Simulation summary

At the r2SCAN+rVV10 level, a gain peak (mostly the O-H stretch of hydrogen-bonded OH bonded to Si) in the infrared difference spectrum (after less before, reacting groups only, field normal to the surface, 20 cm-1 line width) of the step Zr-O-H* + Hf(NMe2)4 → Zr-O-Hf(NMe2)3* + HNMe2 (earlier: ZrCl4 binds at O-H and loses Cl as HCl, then H2O replaces the grafted group's Cl with OH, releasing HCl (three times)) on Q³ α-cristobalite SiO₂(101) surface (4.9 SiOH nm⁻²) (computational cell 1.6 nm² in area) (remark: not checked against measurements; the product may have lower forms) shows a height-matched single-line IR intensity gained per simulation cell of 1200 km/mol.
According to r2SCAN+rVV10, a gain peak (mostly the symmetric C-H stretch of CH3 bonded to In) in the infrared difference spectrum (after less before, reacting groups only, field normal to the surface, 20 cm-1 line width) of the step InMe3 → InMe2* + Me* on Ru(0001) with no preadsorbed species (computational cell 1.0 nm² in area) (remark: not checked against measurements; the product may have lower forms) has a height-matched single-line IR intensity gained per simulation cell of 14 km/mol.
According to r2SCAN+rVV10, a gain peak (mostly the antisymmetric C-H stretch of CH3 bonded to Si) in the infrared difference spectrum (after less before, reacting groups only, field normal to the surface, 20 cm-1 line width) of the step O-H* + SiMe3(NMe2) → O-SiMe3* + HNMe2 on β-Si₃N₄(0001) functionalized with OH at 6.0/nm² and NH at 6.0/nm² (computational cell 1.5 nm² in area) (remark: not checked against measurements; the product may have lower forms) has a height-matched single-line IR intensity gained per simulation cell of 13 km/mol.
At the r2SCAN+rVV10 level, a gain peak (mostly the O-H stretch of weakly hydrogen-bonded OH bonded to Ga and In) in the infrared difference spectrum (after less before, reacting groups only, field normal to the surface, 20 cm-1 line width) of the step O-H* + Si2Cl6 → O-Si(SiCl3)Cl2* + HCl (SiCl3 = trichlorosilyl) on amorphous InGaZnO₄ with 6.9 OH/nm² (computational cell 1.2 nm² in area) (remark: not checked against measurements; one small patch, and a learned potential made the glass; the product may have lower forms) shows a height-matched single-line IR intensity gained per simulation cell of 53 km/mol.
At the r2SCAN+rVV10 level, a gain peak (mostly the symmetric C-H stretch of CH3 bonded to Si) in the infrared difference spectrum (after less before, reacting groups only, field normal to the surface, 20 cm-1 line width) of the step SiMe3* → SiMe2* + Me* (earlier: SiMe3(NMe2) dissociates at its bond to NMe2) on Al(111) with no preadsorbed species (computational cell 1.1 nm² in area) (remark: not checked against measurements; the product may have lower forms) shows a height-matched single-line IR intensity gained per simulation cell of 21 km/mol.
According to r2SCAN+rVV10, a gain peak (mostly the O-H stretch of weakly hydrogen-bonded OH bonded to Ge and Hf) in the infrared difference spectrum (after less before, reacting groups only, field normal to the surface, 20 cm-1 line width) of the step O-H* + HfCl4 → O-HfCl3* + HCl on Ge(100)-(2×1) with coadsorbed OH and H (one pair per dimer, all OH along one edge of the dimer row) (computational cell 1.3 nm² in area) (remark: not checked against measurements; the product may have lower forms) has a height-matched single-line IR intensity gained per simulation cell of 23 km/mol.
At the r2SCAN+rVV10 level, a gain peak (mostly the C-H stretch of CH bonded to two C and Ru) in the infrared difference spectrum (after less before, reacting groups only, field normal to the surface, 20 cm-1 line width) of the step O-H* + RuCp2 → O-Ru(C5H5)* + CpH on hydroxylated monoclinic HfO2(-111), with 2.3 terminal OH and 2.3 bridging OH per nm² (1.3 nm² cell) (remark: not checked against measurements; the product may have lower forms) shows a height-matched single-line IR intensity gained per simulation cell of 1.5 km/mol.